* Si<sub>7</sub>C (space group P-43m): GFN1-xTB (tight binding) volume per atom 18.9 A^3/atom
* MoVSeTe3 (space group P3m1), Sb substituting for Te (site 1 of 3), 1 in 12: MACE-MPA-0 (machine-learned potential) (remark: doubtful: it includes the strain energy of another functional's geometry) ΔE<sub>sub</sub> 1.04 eV
* Cd<sub>5</sub>S<sub>4</sub>Se (space group Cm), indium substitutional on cadmium (site 3 of 5), 1-in-15 replacement: DFT-PBEsol ΔE<sub>sub</sub> 0.70 eV
* HfTiGe<sub>2</sub> (space group Amm2): DFT (LDA) a 7.421 Å, b lattice parameter 3.759 Å, lattice constant c 4.719 Å, density 9.377 g/cc, average nearest-neighbor distance 2.614 Å, shortest interatomic contact 2.581 Å
* Zr2CN (space group P4/nmm), neutral C interstitial, 32-atom cell, from the pure elements: DFT-PBEsol energy of formation 4.19 eV
* TaNbAl<sub>6</sub> (010) surface (space group C2/m), 9.6 Å slab: DFT-PBEsol work function Φ 4.43 eV
* ScInO<sub>3</sub> (0001) surface (space group R-3), 4.7 Å slab: RPBE E<sub>vac</sub> − E<sub>VBM</sub> 5.06 eV
* NbTe4 (space group P4/mcc), (110) surface, 18.7 Å film: DFT-PBE E<sub>surf</sub> 0.19 J/m^2